We ran vdW-DF3-opt2 on Na substituting for Al (NaAl) (site 1 of 3) in MoAl₅ [P6₃22] (1 in 40) and found that its density of states within about 0.4 eV of the Fermi level is 0.245 states/eV per atom.

We ran GGA-PBEsol on a neutral Cu-on-Po antisite (CuPo) in Ba₂CuPoO₆ [Fm3̄m] (40-atom cell, from the pure elements) (remark: doubtful) and found that its defect formation energy is 3.3 eV.

We ran r²SCAN on In2AlGaNAs3 [Aem2] and found that its density of states within about 0.4 eV of the Fermi level is 0.046 states/eV per atom and its energy of mixing from In2Al2NAs3 and In2Ga2NAs3 in the Pmm2 structure is 1.194 meV/atom.

When ordered In₀.₈₇₅Ga₀.₁₂₅Se [Cm] is calculated with DFT-LDA (remark: doubtful: it includes the strain energy of another functional's geometry), the energy of formation is -0.5 eV per atom.